Simulation summary

Q: What does MACE-MPA-0 (machine-learned potential) give for FeNb2 (space group I4/mmm)?
A: The formation energy is 0.0 eV per atom.

Task: estimate the r2SCAN+rVV10+SOC result for Cd3Tl3Zr (space group R-3m) (1 + 1 superlattice) (remark: doubtful: it includes the strain energy of another functional's geometry).
Answer: formation energy 0.0 eV per atom

Task: estimate the PBEsol result for Mn2PdCo (space group R-3m).
Answer: DOS within ~0.4 eV of EF 1.224 states/eV per atom, degree of spin polarisation around EF 18.53 %, max. Γ phonon freq. (computed cell) 273.2 cm^-1 and largest on-site spin moment 2.984 μB

Q: What does HSE06 give for ZnMnSr2O2Se2 (space group P3m1)?
A: The largest on-site spin moment is 4.446 μB and the median photon energy of the optical transitions is 7.530 eV.

Task: estimate the r2SCAN result for MoVHf8 (space group P2/m) (1 + 1 superlattice).
Answer: DOS within ~0.4 eV of EF 0.888 states/eV per atom, degree of spin polarisation around EF -4.39 % and largest on-site spin moment 2.103 μB

Q: What does PBEsol give for Bi2Zn2Ba (space group I4/mmm)?
A: The DOS within ~0.4 eV of EF is 0.267 states/eV per atom.

Q: What does r2SCAN give for SrNiSn (space group C2/m)?
A: The DOS within ~0.4 eV of EF is 0.515 states/eV per atom.

Task: estimate the BEEF-vdW result for Ir2FeCr (space group Pmm2) (remark: doubtful: it includes the strain energy of another functional's geometry).
Answer: formation energy -0.1 eV per atom

Q: What does RPA@r2SCAN give for Ti2GaC (space group R3m)?
A: The formation energy is -0.8 eV per atom.

Task: estimate the PBEsol result for CrMnV (space group Cmmm) (1 + 1 superlattice).
Answer: DOS within ~0.4 eV of EF 0.886 states/eV per atom

Q: What does HSE06 give for Sr2Cu2AlGaN2 (space group P21/m) (2 + 2 superlattice)?
A: The cell volume per atom is 17 Å³ per atom.

Task: estimate the PET-OMat-S (machine-learned potential) result for Pt2NbTiSi2 (space group Pmc21) (1 + 1 superlattice).
Answer: Hill-averaged shear modulus GH 87.47 GPa, Hill Young's modulus EH 229.3 GPa, max. Γ phonon freq. (computed cell) 427.8 cm^-1, VRH Poisson's ratio 0.311, polycrystalline longitudinal sound velocity 5.456 km/s and speed of sound (shear waves, polycrystal) 2.857 km/s

Task: estimate the r2SCAN+SOC result for ZnAuPt2Ba4 (space group P-6m2).
Answer: DOS within ~0.4 eV of EF 0.720 states/eV per atom

Q: What does HSE06 give for PtMo (space group Pmma)?
A: The cell volume per atom is 15 Å³ per atom.

Task: estimate the LDA result for HfPdRuCu (space group P4/mmm) (2 + 2 superlattice) (remark: doubtful: it includes the strain energy of another functional's geometry).
Answer: formation energy -0.5 eV per atom

Q: What does optPBE-vdW give for NiCoW8 (space group P4/m) (1 + 1 superlattice)?
A: The DOS within ~0.4 eV of EF is 0.947 states/eV per atom, the degree of spin polarisation around EF is -6.09 % and the largest on-site spin moment is 1.175 μB.

Q: What does PBEsol give for ordered TiTa0.5Nb0.5 (space group P21/m) (2 + 2 superlattice)?
A: The theoretical band gap Eg is 0.0 eV.

Q: What does MACE-MPA-0 (machine-learned potential) give for ordered Ba0.5Sr0.5Ga3Al (space group P4mm) (1 + 1 superlattice)?
A: The bulk modulus K is 46 GPa.

Task: estimate the LDA result for ordered Ta0.5Nb1.5CoNi (space group I4mm) (1 + 1 superlattice) (remark: doubtful: it includes the strain energy of another functional's geometry).
Answer: formation energy -0.1 eV per atom

Task: estimate the HSE06 result for Co8Fe2WNb (space group P-4m2) (1 + 1 superlattice) (remark: doubtful: it includes the strain energy of another functional's geometry).
Answer: formation energy 0.1 eV per atom

Q: What does HSE06 give for CuAg (space group Cmmm)?
A: The theoretical band gap Eg is 0.0 eV.

Q: What does revTPSS give for InSr2Si (space group Amm2)?
A: The reflectance R at λ = 589 nm is 46.15 %, the real part of the complex refractive index at 589 nm is 3.001, the imaginary refractive index (589 nm) is 2.507, the real part of the complex refractive index at 193 nm is 1.049 and the imaginary refractive index (193 nm) is 1.644.

Task: estimate the LDA result for Ti2Cd (space group I4/mmm).
Answer: DOS within ~0.4 eV of EF 0.799 states/eV per atom

Q: What does LDA give for MgGeAs2 (space group I-42d)?
A: The harmonic average of the effective mass of holes over crystal directions is 0.107 m_0.